Calculated properties

In experiments on Mn3Ga (tetragonal DO22, I4/mmm) at ambient pressure, the band gap is 0 eV (a metal, no gap). When D022 Mn$_{3}$Ga (I4/mmm) (at 4 GPa) is calculated with DFT (PBEsol), the theoretical VBM–CBM gap is 0.0 eV.

We ran HSEsol on Al5 Cu3 Ni1 Rh1 (P4mm) (+1% biaxial strain in the (100) plane) and found that its theoretical VBM–CBM gap is 0.0 eV.

When X2-Sc2SiO5 (C2/c) (-0.75% biaxial strain in the (001) plane) is calculated with TASK, the theoretical VBM–CBM gap is 5.9 eV.

When ordered Mg$_{0.2}$Cd$_{0.4}$Hg$_{0.4}$Te (I$\bar{4}$m2) (+1% uniaxial strain along [001]) is calculated with HSE06 hybrid DFT, the theoretical VBM–CBM gap is 1.0 eV.